DFT results

formula	symmetry	theory	colour CIELAB (L*)	colour CIELAB (a*)	colour CIELAB (b*)	colour CIELAB (C*)
Mg$_3$PtGa$_3$	C2/m	r²SCAN	84	4	0.00	4
Ca$_3$Pd$_2$Ga$_4$	C2/m	r²SCAN	83	-2	2	3
SrAuGa$_3$	Cmcm	r²SCAN	80	2	3	4
Ce2MgNi2	P4/mbm	r²SCAN	79	1	0.00	1
Pd3Sn2S2	I213	r²SCAN	72	6	0.00	6
Ba$_2$AgAl$_2$	C2/c	r²SCAN	77	-2	3	3
Sr$_3$LaAl$_8$	R3m	r²SCAN	81	0.00	2	2
AgAu3	Cmmm	r²SCAN	87	10	32	33
Ca2In5Bi5	C2/m	r2SCAN+rVV10	85	-1	0.00	1
Ni$_5$B$_2$	C2/c	r²SCAN	79	2	10	10
Ca2MgPt3	R-3m	r²SCAN	76	6	5	8
Zr$_2$CuSi$_4$	Cmcm	r²SCAN	77	0.00	0.00	0.00
SrIrGa$_3$	I4mm	r²SCAN	85	-1	13	13
Ca$_5$Mg$_4$Zn	P4/mmm	r²SCAN	82	0.00	1	1
CaPt$_2$ZnAl	I$\bar{4}$m2	r²SCAN	81	2	8	8
AgAu$_4$Zn$_2$	I4/mmm	r²SCAN	88	5	9	10
Mg$_4$Pt$_2$GeSi	P$\bar{6}$m2	r²SCAN	76	-1	2	2
Sc$_5$Ni$_2$	Ibam	r²SCAN	75	2	0.00	2
Y$_2$ScCu$_6$	P6/mmm	r²SCAN	84	8	20	22
Sr2ScPt4Al3	P-4m2	r²SCAN	78	6	7	9
Zr$_2$RhAs	Amm2	r²SCAN	79	-1	0.00	1
Ba$_3$Pd$_2$P$_3$	Cmcm	r2SCAN+rVV10	63	1	0.00	1
Ba$_3$SrNi	Pm$\bar{3}$m	r²SCAN	82	-3	6	6
RhIrZn4Si2	P-6m2	r²SCAN	71	4	-2	4
BaCaAl$_4$	P$\bar{3}$m1	r²SCAN	80	4	-3	5
Sc$_6$Sb$_2$As$_3$Te	C2/m	r²SCAN	68	2	-4	5
Ra$_2$CaOsO$_6$	Fm$\bar{3}$m	r²SCAN	49	-2	-6	7
Y3MgPd3	Cmcm	r²SCAN	81	-4	20	21
La8CuAu2	C2/m	r²SCAN	86	-1	3	4
LaYNi$_2$Al$_4$	Amm2	r²SCAN	78	0.00	4	4
AgZn14Al	Amm2	r²SCAN	93	-1	-2	2
HfRhAl$_2$	Cmcm	r²SCAN	77	-1	7	7